According to EAM (force field), dhcp Al (10-10) (9.9 Å thick film) has a surface formation energy of 1.0 J m⁻². Experiment gives Al (Fm-3m) a mean surface energy of 1.08 J/m² (solid at melting point).

At the DFT-PBEsol level, AuCuSn2 (010) [Pnnm, #58] (14.6 Å thick film) shows a surface formation energy of 0.8 J m⁻².

At the DFT-PBE level, CNb2O (10-10) [R-3m, #166] (5.5 Å thick film) shows a surface formation energy of 1.9 J m⁻².

According to PET-OMat-S (machine-learned potential), the (001) surface of galena (PbS) [Fm-3m] (5.9 Å film) has a surface formation energy of 0.1 J m⁻².

According to DFT (LDA), AuGe2Zn (100) [Pmn2_1, #31] (8.0 Å thick film) (remark: doubtful: it includes the strain energy of another functional's geometry) has a surface formation energy of 0.6 J m⁻².

According to PET-OMat-S (machine-learned potential), N2NbTa (100) [Imm2, #44] (8.8 Å thick film) has a surface formation energy of 2.7 J m⁻².

According to SevenNet-0 (machine-learned potential), HfMoSi (001) [Pnma, #62] (16.4 Å thick film) has a surface formation energy of 2.3 J m⁻².

At the DFT (r2SCAN) level, C54 Si2Ti (001) (8.5 Å thick film) (remark: doubtful: it includes the strain energy of another functional's geometry) shows a surface formation energy of 2.0 J m⁻².